Simulation summary

1. surface reaction cyclo[CH(SiH₂)CHCHCHCH]* → (C5H5)* + SiH₂* over the Si/Ti-terminated (0001) plane of Ti₅Si₃: rev-vdW-DF2 (remark: the program warned about an electronic state) breaking Si-C bond distance at the TS 2.42 Å, absolute value of the transition-state imaginary frequency, frozen slab 168 cm^-1, transition-state net Bader charge of the adsorbate -1.20 e, ZPE correction to Ea,fwd -0.10 eV
2. W (Pm3̄n), Zn impurity: PBEsol on r²SCAN geometries (remark: the same calculation in r2SCAN missed its lab check on differences between solutes) equilibrium activation enthalpy of vacancy-assisted diffusion, with its most stable site as the zero of energy 6.46 eV